Computed values

Q: What does PET-OMAD-S (machine-learned potential) give for Ca4MgTe5 [No. 166]?
A: The volume is 30.0 Å³ per atom.

Task: estimate the PBEsol result for Li2PbSnCl6 [R3].
Answer: volume 23.9 Å³ per atom

Q: What does HSE06 give for MgZn2Se2Te [Imm2]?
A: The volume is 26.2 Å³ per atom.

Task: estimate the HSE06 result for Sc2AgSi2 [P4/mbm].
Answer: volume 17.8 Å³ per atom